a single Ru vacancy in amorphous Ru50Ti50 (mean value over the sites sampled) was studied in PBEsol on r2SCAN geometries (remark: not checked against measurements; a learned potential made the glass; sites were chosen for an easy hop of the host's atom), where its barrier for a neighbouring Ru atom to hop in equals 0.69 eV.